Formula; System; Method; Remark; Harmonic frequency ω of the band's lowest-frequency mode [1/cm]; Harmonic frequency ω of the band's highest-frequency mode [1/cm]
H/Si(110) (H-capped everywhere but the reacting site); band of the bend of SiH bonded to Ge and two Si (2 modes per cell) at the reacting site before the step SiH4(g) → SiH3* + H* (at two bonded surface atoms (bare Ge and bare Ge)), cell area 1.3 nm²; r2SCAN+rVV10; -; 609; 639
OH-terminated α-cristobalite SiO2(101) with 4.9 single Si-OH groups per nm²; "band of the rock of CH3 bonded to N (the lower in wavenumber of 2 such; 4 modes per cell) at the reacting site after the step O-H* + Hf(NEtMe)4 → O-Hf(NEtMe)3* + HNEtMe, cell area 1.6 nm²"; r2SCAN+rVV10; "such values missed their lab check in r2SCAN+rVV10; the product may have lower forms"; 1109; 1146